Simulation summary

Formula; Space group; Case; Theory; Result
ZrMo2O8; C2/m; under uniaxial strain of -1.6% in the [001] direction; r²SCAN+D3(BJ); "hole effective mass (harmonic mean over directions) 2.226 mₑ; energy difference ΔE with respect to the unstrained lattice 0.446 meV/atom; longitudinal stress in uniaxial tension (+) or compression (−) -0.297 GPa"
CS2; Pa-3; -; SOGGA11-X; computed band gap 6.12 eV
AgAuGeO2; C2/c; on the lattice of AgAuSnO2; r2SCAN; "average nearest-neighbor distance 2.007 angstrom; average of the 4 shortest interatomic distances from the Ge site 2.132 angstrom"
Ni3Co2; Cmmm; -; PBEsol; "density of electronic states g(E) within roughly 0.2 eV on either side of the Fermi level 1.238 states/eV per atom; spin polarisation near the Fermi level -73.10 %; maximum site-projected spin moment 1.737 μ_B"